First-principles data

Calculations on AlIn2BN4 (Cm) with PBE (remark: doubtful: the cell and its end members may not have kept one structure) yield a formation energy referenced to the Cm phases of AlInN$_2$ and InBN$_2$ of 37.95 meV atom⁻¹.
With HSE06@PBE, we obtain for the α-RbC$_2$N$_3$ (010) surface (9.8 Å film) an electron affinity of 1.4 eV.
Calculations on orthorhombic Sr$_3$SnHf$_2$O$_9$ (Cmmm, orthorhombic) with MACE-MPA-0+D3(BJ) (machine-learned potential) yield an average volume per atom of 14 A^3/atom.
With PBEsol, we obtain for a neutral Ta monovacancy (site 1 of 2) in monoclinic LaYTa$_2$O$_8$ (C2, monoclinic) (24-atom cell, from the pure elements) a defect formation energy of 17.1 eV.
Calculations on K3Au3Sb2 (R-3m) with HSE06 yield a calculated width of the largest electronic gap close to E$_F$ of 1.448 eV and a calculated HOMO-LUMO gap of 1.448 eV.
Calculations on WC-type HfS (P-6m2) with PBE yield an average volume per atom of 17 A^3/atom.
With LDA, we obtain for Al substituting for Cu in SnCuO2 (P4mm) (1 in 8) a DOS near E$_F$ (about ±0.4 eV) of 0.322 states/eV per atom.
With PBEsol, we obtain for the tetragonal RbMnSb (100) surface (P4/nmm, tetragonal) (11.5 Å film) (remark: not the ground state) a nearest-neighbor distance averaged over all atoms of 2.926 angstrom, a film thickness (nucleus to nucleus) of 10.09 angstrom and a shortest nearest-neighbor distance of 2.578 angstrom.
With PBEsol, we obtain for the (10-10) surface of InAl2 (P-3m1) (13.3 Å film) a work function Φ of 3.8 eV.
Calculations on a (111) film of Rb2S (about 9 Å thick, with Na for the outermost Rb) with PBEsol+SOC yield a calculated E$_{gap}$ of 1.6 eV.
With PBE, we obtain for the tetragonal HfWTe$_8$ (100) surface (P422, tetragonal) (19.4 Å film) a work function Φ of 4.7 eV.
Calculations on a neutral O vacancy (next to 1 Ge and 2 Ti) in GeTiO4 (Cmmm) (24-atom cell) with HSE06 yield a calculated width of the largest electronic gap close to E$_F$ of 2.307 eV and a calculated HOMO-LUMO gap of 2.307 eV.
Calculations on the orthorhombic CdHgZnTe$_3$ (010) surface (Imm2, orthorhombic) (6.7 Å film) with PBE yield a calculated E$_g$^dir of 1.224 eV.
Calculations on vanadium on the Y site in half-Heusler yttrium platinum antimonide (25% V) with r2SCAN yield a net μ$_{spin}$ per cell of 1.997 μB and a highest spin moment of any atom of 2.074 μB.
With PBE, we obtain for the orthorhombic ordered Zr$_{0.5}$Ti$_{0.5}$Si (010) surface (Pmc2$_1$, orthorhombic) (15.5 Å film) a nearest-neighbor distance averaged over all atoms of 2.534 angstrom, a film thickness (nucleus to nucleus) of 14.51 angstrom and a shortest nearest-neighbor distance of 2.392 angstrom.
Calculations on the rhombohedral NiFe (10-10) surface (R-3m, rhombohedral) (4.3 Å film) with PBEsol yield a calculated E$_{gap}$ of 0.0 eV.